Computed values

At the r2SCAN meta-GGA level, interstitial Mg at the core of the pure screw threading dislocation with b = [0001] in GaN (space group P6₃mc) (screw dislocation, b = [0001], line parallel to b, lowest-energy core configuration found, 1 defect per 10.4 Å of dislocation length) (remark: not checked against measurements) shows a (0/-2) transition level above the bulk valence band maximum for the defect at the dislocation core of 2.20 eV.
At the r²SCAN+rVV10 level, the etch step (*Si)2SiF2 + HCl(g) → (*Si)SiClF2 + *SiH (HCl breaking the Si-Si back bond; once the site has reacted with 1 F2) on fluorine-terminated silicon (111) with one Si-F bond per top-layer atom (1.15 nm² supercell) (remark: an adsorbed atom starts beneath the surface) shows a Si-Cl distance at the transition state (a bond that the reaction forms) of 3.03 Å, a Si-H distance at the transition state (a bond that the reaction forms) of 1.79 Å, a scissile Cl–H bond length in the transition structure of 1.74 angstrom, a TS bond distance of the Si–Si bond cleaved in the reaction of 2.63 angstrom and a TS imaginary frequency (lower bound) of 657 cm^-1.
According to B2GP-PLYP-D3(BJ)//ωB97X-D3(BJ), gaseous IrClBr⁻ (triplet, anion of: bromochloroiridium) (remark: the singlet is spin-contaminated, so the true gap is probably about twice this) has a singlet–triplet electronic energy gap (ES − ET) of 0.43 eV.
At the r²SCAN+rVV10 level, the reaction [C4H9S]* + MoCl5 → Cl* + [C4H9S]MoCl4 at a full inhibitor layer of butanethiol (bound by BuSH + OH* → C4H9S* + H2O; 4.1 per nm²), less one molecule per cell, on amorphous MoO3 with 4.1 OH per nm² (a model of molybdenum's native oxide) (1.46 nm² cell) (remark: one patch of a glass that a learned potential made) shows a transition-state Mo-S distance of the reacting pairs, shorter of the two of 2.38 angstrom, a longer reacting Mo-S distance at the transition state of 3.13 angstrom, a transition-state Cl-Mo distance of the reacting pairs, shorter of the two of 2.57 angstrom and a longer reacting Cl-Mo distance at the transition state of 2.63 angstrom.
According to optB88-vdW//rev-vdW-DF2, the Mo adatom on C-precovered Mo(110) (8.9 C/nm²) (1.12 nm² surface supercell) (remark: the same calculation in rev-vdW-DF2 missed its lab check on clean surfaces; the surface itself rearranges; the layer rearranges into a lower form than its reference; may include a further rebuilding of the surface) has a formation energy referenced to solid Mo of -0.09 eV and a ΔΔE_ads vs. clean surface (positive = weaker binding) of -1.11 eV.
At the HSE06 hybrid DFT level, the Mo(Hf) defect in monoclinic HfO₂ (charge -3, spin 1/2, about C1 symmetry, nucleus: Hf with 7 O at 2.04 to 2.26 Å, 3.82 Å from the atom with the most spin) (remark: this charge is never the stable one) shows a Voronoi atomic spin population ρ of 0.003 electrons and a d-projected spin magnetization within the atom's PAW sphere of 0.003 electrons.
At the transition-state theory on RPBE//r²SCAN+rVV10 level, the reaction SiH2* → SiH* + H* (decomposition of an adsorbed fragment; the group's H moves to a surface Ge atom that is two bonds from its site) bridging the two atoms of one dimer (Ge and Sn) on Ge(001)-(2×1), bare except at the reaction site (surface cell area 2.56 nm²) (remark: r2SCAN+rVV10 missed its lab check on barriers; the surface rearranged as it relaxed) shows a log10 of the rate constant in s⁻¹ from the start of the path at 300 °C of 3.5, a log10 of the rate constant in s⁻¹ from the start of the path at 400 °C of 4.9 and a log10 of the rate constant in s⁻¹ from the start of the path at 500 °C of 5.9.
At the r2SCAN meta-GGA level, a Zn atom (bonded to 4 O; 2.07 Å from the defect) at an O vacancy (charge +2; the missing O was bonded to 4 Zn; nearest metals Zn at 1.9 Å, Zn at 2.0 Å, Zn at 2.1 Å, Zn at 2.5 Å and Zn at 2.9 Å) in a-In-Zn-O (cation ratio In:Zn = 1:5) (remark: such values missed their lab check; a learned potential made the glass) shows a ⁶⁷Zn C_Q of 26.5 MHz and an EFG tensor asymmetry of 0.71.
At the ωB97M(2)//PBE0-D3(BJ) level, the gas-phase reaction TiMe4 + NH3 → TiMe3(NH2) + CH4 (remark: not checked against measurements; the barrier from the reactants' complex may be much higher) shows a ΔH‡ (298 K), one step, relative to separated reactants of 52.4 kJ/mol.
At the optB88-vdW//rev-vdW-DF2 level, the reaction Ru(Cp)* → Ru* + (Cp)* on Ru/Si-terminated CsCl-type RuSi(110) (remark: the same calculation in rev-vdW-DF2 missed its lab check) shows a forward activation barrier from the adsorbed reactant of 1.86 eV.
According to CCSD(T)//PBE0-D3(BJ), the gas-phase reaction Al(hfac)I2 → Al(hfac)I + I (hfac: hexafluoroacetylacetonate) (remark: not checked against measurements) has a ΔHr(T = 298 K) of 274.5 kJ/mol.
According to r2SCAN meta-GGA, a Si vacancy with added 2 H near the interface of HfO2/SiO2 on Si0.75Ge0.25(001) strained to Si (3.1 Å into the Si0.75Ge0.25 from interface 1, the upper (001) face of Si0.75Ge0.25 against SiO2) (remark: one site in one model; shallow levels aren't counted) has an equilibrium trap charge state with the Fermi level at Ev of Si₀.₇₅Ge₀.₂₅ of 0.00 e and a stable charge state at the CBM of Si₀.₇₅Ge₀.₂₅ of -1 e.